{"compound": "GaAl2Sb3", "space_group": "P3m1", "system": "at 6 GPa", "method": "GW (G₀W₀@PBE)", "calculated band gap [eV]": 1.30}
{"compound": "ScO₂ (scandium oxide)", "space_group": "C2/m, #12", "system": "under uniaxial strain of +3% in the [100] direction", "method": "DFT-HSE06", "calculated band gap [eV]": 5.22}
{"compound": "Y₂ScAg intermetallic", "space_group": "P4mm, #99", "system": "cell parameters taken from Y₂ScZn", "method": "HSEsol", "calculated band gap [eV]": 0.00}
{"compound": "ZrMnCoGe (zirconium manganese cobalt germanide)", "space_group": "F4̄3m, #216", "system": "(001) plane strained biaxially by +3%", "method": "DFT-PBEsol", "calculated band gap [eV]": 0.00}
{"compound": "geikielite (TiMgO₃)", "space_group": "R3̄, #148", "system": "uniaxial strain ∥ [0001]: -4.5%, transverse dimensions constant", "method": "DD-r2SCANH", "calculated band gap [eV]": 5.87, "experiment": "unstrained TiMgO3 (R-3): band gap = 3.7 eV (298 K)"}
{"compound": "Ba₂ZnAs₂ (barium zinc arsenide)", "space_group": "Ibam, #72", "method": "DFT-HSE06", "calculated band gap [eV]": 1.21}
{"compound": "BaFe₂C₂ (barium iron carbide)", "space_group": "I4/mmm, #139", "method": "DFT (LDA)", "calculated band gap [eV]": 0.00}
{"compound": "ordered Mg₀.₇₅Zn₀.₂₅O", "space_group": "P3m1, #156", "system": "+1.5% biaxial strain parallel to (0001), zero out-of-plane strain", "method": "DFT-r2SCAN", "calculated band gap [eV]": 2.63}